Simulation summary

crystal, space group, system, method, remark, result
alpha-Al₂O₃, No. 167, "Mg_{Al}–Si_{Al} pair, charge -1, spin 1/2, about C1 symmetry, nucleus: Al with 6 O at 1.83 to 2.01 Å, 3.37 Å from the atom with the most spin", hybrid DFT (HSE06), this charge is never the stable one, quadrupole coupling constant CQ(²⁷Al) 2.49 MHz; ηQ 0.41; site spin magnetisation (Voronoi-cell integration) 0.006 electrons; s-projected spin magnetization within the atom's PAW sphere 0.002 electrons; p-orbital spin population in the atom's PAW sphere 0.002 electrons; Nd↑ − Nd↓ in the atom's PAW sphere 0.001 electrons
wurtzite AlN, P63mc, "Li on Al's site next to Mg on Al's site, charge 0, spin 3/2, about Cs symmetry, nucleus: Al with 4 N at 1.87 to 1.89 Å, 3.74 Å from the atom with the most spin, mean of 2 alike", r2SCAN on HSE06 geometries, -, quadrupole coupling constant CQ(²⁷Al) 3.56 MHz; site spin magnetisation (Voronoi-cell integration) -0.004 electrons